Computed values

r²SCAN+rVV10 predicts that S on the O site in hexagonal AuCuO2 (space group P63/mmc) (substituted fraction x = 1/16) has a near-Fermi-level density of states (DOS, window half-width ≈ 0.4 eV) of 0.377 states/eV per atom, a spin polarisation in the vicinity of the Fermi level of -8.02 %, a total spin moment per cell of 12.89 Bohr magnetons and a maximum spin magnetic moment on a single atom of 0.903 Bohr magnetons.
HSE06 gives Sn on the Ga site (site 4 of 7) in orthorhombic As4Ga7P3 (space group Imm2) (substituted fraction x = 1/14) a computed width of the largest electronic gap close to EF of 1.284 eV and a computed electronic gap between occupied and empty levels of 0.000 eV.
OFR2 gives tetragonal Pt4V (space group I4/m) (remark: doubtful: it includes the strain energy of another functional's geometry) an E_f of -0.38 eV per atom.
HSE12s predicts that the (110) surface of tetragonal CrV5W4 (space group P4/mmm) (4.3 Å thick) (remark: doubtful: it includes the strain energy of another functional's geometry) has a surface formation energy of 3.39 J m-2.
r2SCAN gives the (010) surface of orthorhombic MgTe (space group Pmmn) (7.0 Å thick) a surface formation energy of 0.30 J m-2.
MACE-MPA-0 (machine-learned potential) predicts that a neutral missing Rh atom in tetragonal FeRh2S4 (space group I41/amd) (relative to the pure elements, supercell of 28 atoms) has a defect formation enthalpy ΔHf of 1.62 eV.
PBEsol predicts that a neutral missing Y atom (next to 1 Ge and 6 Pd) in orthorhombic GePd3Y4 (space group Pmm2) (relative to the pure elements, supercell of 32 atoms) has a defect formation enthalpy ΔHf of 3.07 eV.
HSE03+SOC predicts that the (100) surface of monoclinic Ag2Ca3F8 (space group P2/m) (13.3 Å thick) (remark: doubtful: it includes the strain energy of another functional's geometry) has a surface formation energy of 0.25 J m-2.
HSE06 gives Ba5Ga5Sn (space group P-6m2) (remark: doubtful) a near-Fermi-level density of states (DOS, window half-width ≈ 0.4 eV) of 0.267 states/eV per atom.
r²SCAN+D3(BJ) predicts that Mg2NiBr6 (space group C2/m) has a mean atomic volume of 25.5 A^3/atom.
PBEsol gives the (001) surface of MoCo5Pt6 (space group Immm) (5.7 Å film) a net spin moment of 0.79 μB/atom.
LDA gives a nanosheet of rhombohedral AlPSe3 (space group R3) (4L) (remark: doubtful) an electron affinity (EA) of 4.29 eV.
r2SCAN gives Sn on the Ga site in tetragonal Ga4InRhY (space group P4/mmm) (substituted fraction x = 1/16) a unit cell dimension a of 4.417 Å, a c lattice constant of 6.876 Å, an average distance from the dopant site to its 3 nearest neighbors of 2.677 Å and a ΔV_atom/V_atom of 1.544 %.
TM predicts that the (010) surface of LaPtAuAl5 (space group Imm2) (10.9 Å film) has a work function of 4.05 eV.
SevenNet-0+D3(BJ) (machine-learned potential) predicts that O on the N site (next to 4 Sc and 2 Y) in monoclinic InN8Sc6Y (space group C2/m) (substituted fraction x = 1/16) has a substitution energy of -2.99 eV.
HSE06 gives orthorhombic I5K3Na2 (space group Immm) a mean atomic volume of 41.0 A^3/atom.
r²SCAN-L gives ZrMo3S7Cl (space group P1) (far pair) (remark: doubtful: it includes the strain energy of another functional's geometry) a pair interaction energy (negative = attractive) of 1.619 eV.
LDA predicts that monoclinic HfSe3TeTi (space group P21/m) has a near-Fermi-level density of states (DOS, window half-width ≈ 0.4 eV) of 0.415 states/eV per atom.
PBEsol gives the (010) surface of orthorhombic GaNiV4 (space group Cmmm) (12.4 Å thick) a near-Fermi-level density of states (DOS, window half-width ≈ 0.2 eV) of 1.159 states/eV per atom.
HSE06 gives the (11-20) surface of Ru3Co2Ni (space group P3m1) (7.9 Å film) a near-Fermi-level density of states (DOS, window half-width ≈ 0.2 eV) of 0.402 states/eV per atom, a spin polarisation in the vicinity of the Fermi level of 0.02 % and a maximum spin magnetic moment on a single atom of 2.192 Bohr magnetons.
PBEsol gives orthorhombic GePb2SSn2Te4 (space group Imm2) a mh* (harmonic average over directions) of 0.087 m0, an optical transition energy (median) of 1.577 eV and an enthalpy of mixing ΔH_mix from the Cm end members Sn2Ge3STe4 and Sn2Pb3STe4 of -8.688 meV/atom.
SevenNet-0 (machine-learned potential) predicts that hexagonal MgNiZr (space group P-62m) has an E_f of -0.22 eV per atom.
HSE06 gives a (100) film of Tl2HSBr (about 12 Å thick (on the ordered crystal's own axes)) an electron affinity (EA) of 2.66 eV.
r2SCAN gives the (001) surface of tetragonal Cu2V3 (space group I4/mmm) (6.9 Å thick) an average nearest-neighbour interatomic distance of 2.550 Å, a vertical distance between the film's topmost and bottommost nuclei of 5.639 Å and a shortest interatomic contact of 2.532 Å.
r2SCAN gives the (110) surface of ZrAu2 (space group I4/mmm) (10.0 Å film) an average nearest-neighbour interatomic distance of 2.883 Å, a vertical distance between the film's topmost and bottommost nuclei of 7.599 Å and a shortest interatomic contact of 2.865 Å.
LDA predicts that Hf on the Pu site in hexagonal H3Pu (space group P63/mmc) (substituted fraction x = 1/6) has a near-Fermi-level density of states (DOS, window half-width ≈ 0.4 eV) of 1.159 states/eV per atom, a spin polarisation in the vicinity of the Fermi level of 93.17 %, a total spin moment per cell of 25.07 Bohr magnetons and a maximum spin magnetic moment on a single atom of 3.997 Bohr magnetons.
HSE06 gives the (11-20) surface of Cs5CuSb2 (space group R-3m) (9.5 Å film) an electron affinity (EA) of 1.77 eV.
PBEsol gives a thin film exposing the (110) face of Hf2RhZn (t ≈ 9 Å, outermost Rh atoms replaced with Au) an average nearest-neighbour interatomic distance of 2.785 Å, a thickness t measured between outermost atomic centres of 7.530 Å and a distance from a substituted site to the nearest host atom in the film of 2.842 Å.
PBEsol predicts that the (001) surface of orthorhombic CaGa2Pt (space group Cmcm) (3.5 Å thick) has a work function of 3.62 eV.
BLYP predicts that orthorhombic Ir2Ta (space group Cmmm) (remark: doubtful: it includes the strain energy of another functional's geometry) has an E_f of -0.63 eV per atom.
r2SCAN gives orthorhombic Ag2Nb3 (space group Fmmm) a near-Fermi-level density of states (DOS, window half-width ≈ 0.4 eV) of 0.623 states/eV per atom, an arithmetic mean of the Voigt and Reuss shear moduli of 58.16 GPa, an isotropic Young's modulus in the Voigt–Reuss–Hill (VRH) scheme of 154.8 GPa, a Hill-averaged Poisson ratio of 0.331, a longitudinal wave speed cL in a polycrystal of 4.980 km s⁻¹ and a transverse elastic wave velocity in the polycrystal of 2.503 km s⁻¹.
PBEsol gives the (11-20) surface of rhombohedral Hf2InN (space group R3m) (8.0 Å thick) a near-Fermi-level density of states (DOS, window half-width ≈ 0.2 eV) of 0.675 states/eV per atom.